Calculated properties

Crystal & System & Method & Remark & Shortest intracluster Mo–Mo distance [Å] & Minimum distance to surface O atoms [Å] & Bader net charge on the supported cluster (positive = electron-deficient) [e] & μ_spin(cluster), Hirshfeld [μB] & Adhesion energy relative to the free cluster frozen in its supported geometry (positive = bound) [eV] \\
\hline
5-atom Mo cluster on TiN(111), with a full layer of O in the places of the next N, and H on one O in three & lowest in energy among the heaped or upright isomers & r2SCAN+rVV10 & an idealized termination & 2.29 & 2.10 & 1.50 & 0.1 & 4.84 \\